DFT results

| Crystal | Space group | Case | Theory | Remark | Result |
|---|---|---|---|---|---|
| amorphous In-Zn oxide (In:Zn = 5:1) | - | In atom (neighbours O at 2.15, 2.16, 2.18, 2.20, 2.22 and 2.27 Å; nearest metal In at 3.04 Å; 5.94 Å from the defect) at an O vacancy holding one H (charge 0; as H on metal; the missing O was bonded to 3 In and 1 Zn; nearest metals Zn at 2.1 Å, In at 2.1 Å, In at 2.2 Å, In at 2.4 Å and In at 3.4 Å) | r²SCAN | a learned potential made the glass; it may ionize in a larger cell; this form is never the stable one in HSE06 | net s spin on the atom (in its PAW sphere) 0.002 electrons; net p spin on the atom (in its PAW sphere) 0.000 electrons; net d spin on the atom (in its PAW sphere) 0.000 electrons |
| F on O's site in a stack of amorphous HfO2 and amorphous SiO2 between TiN(001) electrodes with 1.7 more O per nm² | - | interface 2 (electrode/a-SiO2), 2.1 Å from the electrode's outer plane, site bound to 1 Si + 1 Ti, 8.6×10¹³ /cm² | r²SCAN | one site in one model; only its sign was checked against measurements | shift of the electron barrier (positive if the effective work function rises) -0.25 eV |
| titanium nitride (TiN) | #225 | freestanding 0.48-nm-diameter nanowire oriented along the [100] direction, 8 atoms/cell, cell formula Ti4N4, 300 K, I ∥ wire axis | PBEsol on rescaled r2SCAN geometries | not checked against measurements | ballistic conductance 3.00 G₀; ballistic conductance per cross-sectional area 1.31 ×10¹⁵ S/m²; ratio to the bulk's ballistic conductance per area 1.16; ratio to the bulk's conductivity (at the same constant relaxation time) 0.988 |
| bare Ru(0001) | - | reaction HfCl4 → HfCl3* + Cl* at a full inhibitor layer of diethyl sulfide (bound by Et2S → C2H5S* + C2H5*; 2.5 per nm²), less one molecule per cell,, 1.57 nm² cell | r2SCAN+rVV10 | an unconfirmed saddle | Bader charge of the reacting Hf atom at the transition state 2.12 e; Bader charge of the reacting Cl atom at the transition state -0.57 e |
| [CeCl2(H2O)7]+ in water | - | capped square antiprismatic, doublet | ωB97M-V/SMD//B3LYP-D4 with no outer waters | - | lowest Wiberg bond order from Ce to Cl 0.40; highest Wiberg bond order from Ce to Cl 0.48; lowest Wiberg bond order from Ce to water 0.28; highest Wiberg bond order from Ce to water 0.30 |
| step from cyclo[CH(O)CHCH2CHCHCH]* and O* (initial state) to cyclo[CCH(O)CHCH2CHCH]* and OH* (final state) on the Ir(211) facet | - | - | rev-vdW-DF2 | this method missed its lab check | activation barrier from the separately adsorbed reactants 1.61 eV |
| o-HfO2 | #29 | nearest-neighbor F_O–Ti_Hf pair, charge-state-specific ground-state geometry | r²SCAN | the supercell may bias an open shell's anisotropy; not checked against measurements | lowest principal value of the elastic dipole (positive if it expands the crystal) (charge 0) -4.2 eV; middle principal value of the elastic dipole (positive if it expands the crystal) (charge 0) -1.4 eV; highest principal value of the elastic dipole (positive if it expands the crystal) (charge 0) 0.3 eV |
| bare W(110) | - | MoCl5 adsorbed on a full inhibitor layer of C6H6 (bound by C6H6 → C6H5* + ½ H2; 2.7 per nm²), less one molecule per cell,, 1.48 nm² cell | r2SCAN+rVV10 | not checked against measurements | molecular adsorption energy (negative if bound) -5.95 eV |
| C on Si's site near the interface of SiO2 on 4H-SiC(1-100) | - | 5.5 Å into the 4H-SiC from interface 1, at a site bonded to 4 C | TASK | one site in one model; shallow levels aren't counted | stable charge across the gap of 4H-SiC 0.00 e |
| polar orthorhombic (space group No. 29) Hf0.5Zr0.5O2 with Al on 6.25% of cation sites, compensating V_O on 1.56% and uncompensated V_O on 1.56% of O sites | - | 0 GPa, one Hf15Zr15Al2O62 quasirandom supercell, spatially uniform +P to −P switching, tetragonal pathway | r²SCAN | not checked against measurements; the tetragonal structure is distorted | switching barrier 60.5 meV per formula unit; energy of the reversed state relative to the start, with the dopants left in place 53.8 meV per formula unit; spontaneous polarization (half the charge switched along c) 47.7 μC/cm² |
| molybdenum silicide (MoSi2) | #139 | freestanding 0.46-nm-diameter nanowire oriented along the [100] direction, 4 atoms/cell, cell formula Mo2Si2, 300 K, I ∥ wire axis | PBEsol + non-self-consistent spin-orbit coupling on rescaled r2SCAN geometries | not checked against measurements; functionals differ widely on its moments | ballistic conductance (Fermi level shifted by -0.2 eV) 3.09 G₀; ballistic conductance (Fermi level shifted by -0.1 eV) 3.01 G₀; ballistic conductance (Fermi level shifted by +0.1 eV) 3.33 G₀; ballistic conductance (Fermi level shifted by +0.2 eV) 3.52 G₀ |
| lanthanum-doped wurtzite Al0.75Sc0.25N (8.33% of cation sites) | - | biaxially strained (+1%) (0001) film, single Al32Sc12La4N48 SQS, coherent polarization reversal through the layered hexagonal phase | r2SCAN+rVV10 | this method missed its lab check; real films switch at far lower fields | intrinsic coercive field from the path's steepest slope (forward) 25.2 MV/cm; intrinsic coercive field from the path's steepest slope (backward) 23.9 MV/cm |